Compound & Symmetry & Case & Method & Remark & Result \\
\hline
RbCdGeAs2 & P-1 & - & r²SCAN+SOC & doubtful: it includes the strain energy of another functional's geometry & formation enthalpy -0.4 eV per atom \\
HfRhNi$_4$ intermetallic & F$\bar{4}$3m, No. 216 & Ir-on-Rh substitution, 1 in 4 & optB86b-vdW & - & average DOS within approximately ±0.4 eV of the Fermi level 1.386 states/eV per atom \\